First-principles data

Within DFT-HSE06, Cd substituting for In (site 1 of 5) in In5GaPSb5 in Cm (1 in 15) is found to have an energy of substitution of 0.67 eV.
Within optB88-vdW, a Rb substitutional on K (site 2 of 2) in K2PbHgCl6 in R3 (sublattice concentration 1/6) (remark: doubtful: it includes the strain energy of another functional's geometry) is found to have an energy of substitution of -0.07 eV.
A P dopant on a S site (P_{S}) in cesium copper sulfide (CsCuS) in Cmcm (1-in-12 replacement) was studied in MACE-MPA-0+D3(BJ) (machine-learned potential), where its energy of substitution equals 2.14 eV.
Within PET-OMat-S (machine-learned potential), a Mg dopant on a Sc site (Mg_{Sc}) in strontium scandium antimonide (SrScSb) in P4/nmm (1-in-8 replacement) is found to have an energy of substitution of 0.49 eV.
A Te dopant on a Ga site (Te_{Ga}) in zinc-blende GaSb in F-43m (1-in-16 replacement) was studied in DFT-r2SCAN (remark: doubtful), where its energy of substitution equals 2.56 eV.
A F dopant on an O site (F_{O}) (next to 2 Cd, 2 Mg and 2 Zn) in magnesium cadmium zinc oxide (MgCdZn2O4) in Cmmm (1-in-16 replacement) was studied in DFT-PBEsol, where its energy of substitution equals -0.11 eV.
Within DFT-r2SCAN, a Sb dopant on a Te site (Sb_{Te}) (site 2 of 2) in Zn3Cd3S4Te2 in P3m1 (1-in-8 replacement) is found to have an energy of substitution of 1.53 eV.
A Ge dopant on an As site (Ge_{As}) (site 2 of 3) in Al5InN3As3 in Cm (1-in-9 replacement) was studied in r2SCAN+D3(BJ)-ATM+SOC (remark: doubtful: it includes the strain energy of another functional's geometry), where its energy of substitution equals 1.85 eV.
A Sb dopant on a Zn site (Sb_{Zn}) in Ba2ZnBi2 intermetallic in C2/c (1-in-6 replacement) was studied in DFT-PBEsol, where its energy of substitution equals 1.35 eV.
Within DFT-r2SCAN, a Mn dopant on an Al site (Mn_{Al}) in Fe3Al intermetallic in Fm-3m (1-in-8 replacement) is found to have an energy of substitution of 0.62 eV.
Within DFT-r2SCAN, a S dopant on a Br site (S_{Br}) (site 2 of 3) in FeCuBr3I in P1 (1-in-12 replacement) is found to have an energy of substitution of 1.42 eV.
Within DFT-PBEsol, an Ag dopant on a Cd site (Ag_{Cd}) in sodium copper cadmium sulfide (NaCuCdS2) in P3m1 (1-in-9 replacement) (remark: doubtful) is found to have an energy of substitution of 0.66 eV.
Within SOGGA, a Nb dopant on a Zr site (Nb_{Zr}) (next to 3 Si and 4 Zn) in zirconium zinc silicide (Zr2ZnSi) in C2 (1-in-14 replacement) (remark: doubtful: it includes the strain energy of another functional's geometry) is found to have an energy of substitution of 0.65 eV.
A Sn dopant on a Bi site (Sn_{Bi}) in bismuth gallium oxide (BiGaO3) in Pmc21 (1-in-6 replacement) was studied in DFT-r2SCAN, where its energy of substitution equals 0.54 eV.
Within DFT-HSE06, Lu substituting for Pt in L10 CoPt in P4/mmm (1 in 16) is found to have an energy of substitution of -0.22 eV.
An Al dopant on a Si site (Al_{Si}) in magnesium lanthanum rhodium silicide (MgLaRhSi2) in I-4m2 (1-in-10 replacement) was studied in DFT-HSE06, where its energy of substitution equals 0.86 eV.